{"formula": "TiIrSi2", "sg": "P21/m", "case": "(010) surface, 8.0 Å film", "xc": "DFT (PBE)", "surface energy [J/m²]": 1.40}
{"formula": "AlB2-type TaB2", "sg": "P6/mmm, hexagonal", "xc": "r2SCAN meta-GGA", "highest zone-centre vibration of the computed cell [cm⁻¹]": 802.0}
{"formula": "Al2CS", "sg": "R3m", "xc": "DFT (PBEsol)", "remark": "doubtful: it includes the strain energy of another functional's geometry", "formation energy [eV per atom]": -0.45}
{"formula": "zinc-blende CdS", "case": "(110) face, thickness t = 10.3 Å", "xc": "DFT (PBEsol)", "ionization energy [eV]": 5.95, "expt.": "CdS (phase not stated): ionisation energy = 6.7 eV (single crystal, (110) face, 1x1 surface)"}
{"formula": "α-Mg", "case": "(0001) face, thickness t = 5.2 Å", "xc": "PBE+D3(BJ)", "remark": "doubtful: it includes the strain energy of another functional's geometry", "surface energy [J/m²]": 0.82, "expt.": "Mg (P63/mmc): mean surface energy = 0.79 J/m²"}
{"formula": "GeSi2", "sg": "C2/m, monoclinic", "case": "(001) face, d_slab = 10.1 Å, hydrogen termination", "xc": "DFT (PBE)", "electron affinity [eV]": 3.64}
{"formula": "monoclinic CsH2PO4", "sg": "P21/m, monoclinic", "case": "neutral cesium monovacancy, simulation box of 32 atoms", "xc": "MS2", "net spin moment of the cell [μB]": 1, "largest spin moment on one atom [μB]": 0.169}
{"formula": "Ta6O", "sg": "C2/m, monoclinic", "case": "neutral oxygen monovacancy, simulation box of 28 atoms", "xc": "DFT (PBEsol)", "density of states within about 0.4 eV of the Fermi level [states/eV per atom]": 0.762}
{"formula": "CdNiTi2O6", "sg": "R3, rhombohedral", "case": "silver-on-cadmium substitution, 1-in-4 replacement", "xc": "PW91", "net spin moment of the cell [μB]": 9, "largest spin moment on one atom [μB]": 1.599}
{"formula": "ordered Hf0.25Zr0.5Ti0.25O2", "sg": "Pm, monoclinic", "case": "neutral hydrogen interstitial, simulation box of 24 atoms", "xc": "DFT (PBE)", "net spin moment of the cell [μB]": 1}
{"formula": "rock-salt NaCl", "sg": "Fm-3m", "xc": "DFT (PBE)", "bulk modulus [GPa]": 24, "expt.": "bulk modulus = 24 GPa (rock salt)"}
{"formula": "rhombohedral LaOF", "case": "(0001) face, thickness t = 13.4 Å", "xc": "DFT (PBEsol)", "calculated band gap [eV]": 4.01}
{"formula": "NbWMo2S8", "sg": "Pmm2", "case": "As substituting for S (next to 1 Mo and 2 Nb), 1 in 16", "xc": "vdW-DF-C09", "remark": "doubtful: it includes the strain energy of another functional's geometry", "substitution energy [eV]": 2.54}
{"formula": "CoCuSi2", "sg": "Pmn21, orthorhombic", "case": "(010) face, thickness t = 10.4 Å", "xc": "PW91", "work function [eV]": 4.59}
{"formula": "TaNbN", "sg": "P31m, trigonal", "case": "oxygen-on-nitrogen substitution (site 2 of 2), 1-in-9 replacement", "xc": "DFT (PBE)", "lattice constant a [Å]": 5.310, "lattice constant c [Å]": 4.989, "mean distance from the doped site to its 6 nearest neighbours [Å]": 2.184, "change in volume per atom [%]": 0.165}
{"formula": "ordered MoS0.5Se1.5", "sg": "Cm, monoclinic", "case": "free-standing 2D crystal, 2L", "xc": "r2SCAN+rVV10", "remark": "doubtful", "ionization energy [eV]": 4.97}
{"formula": "PtCu6", "sg": "C2/m, monoclinic", "case": "(100) face, thickness t = 8.6 Å", "xc": "MEAM (force field)", "surface energy [J/m²]": 1.27}
{"formula": "ordered Sn0.5Ge0.5Se", "sg": "Pmn21, orthorhombic", "xc": "PET-MAD-S 1.6 (machine-learned potential)", "remark": "doubtful: it includes the strain energy of another functional's geometry", "formation energy [eV per atom]": -0.31}
{"formula": "W2ReMoS7Se", "sg": "Pm", "xc": "MACE-MPA-0 (machine-learned potential)", "remark": "doubtful: it includes the strain energy of another functional's geometry", "formation energy [eV per atom]": -0.67}
{"formula": "ordered Ga0.25Sc0.75N", "sg": "Pmmm, orthorhombic", "case": "oxygen-on-nitrogen substitution (site 1 of 3), 6.25% O doping", "xc": "DFT (PBE)", "calculated widest gap near the Fermi level [eV]": 0.681, "calculated gap between filled and empty levels [eV]": 0.000}
{"formula": "FeCoNi", "sg": "Imm2", "xc": "PET-OMat-S (machine-learned potential)", "lowest optical phonon at the zone centre (negative if imaginary) [cm⁻¹]": 175.2}
{"formula": "CdSnTe2", "sg": "R-3m, rhombohedral", "xc": "DFT (PBE)", "volume [Å³ per atom]": 30.5}
{"formula": "ZnIn2", "sg": "I4/mcm, tetragonal", "case": "(101) face, thickness t = 4.2 Å", "xc": "DFT (PBEsol)", "density of states within about 0.2 eV of the Fermi level [states/eV per atom]": 0.559}
{"formula": "TiSi2", "case": "(010) film, about 10 Å thick, with Ge for the outermost Si", "xc": "DFT (PBEsol)", "work function [eV]": 4.64}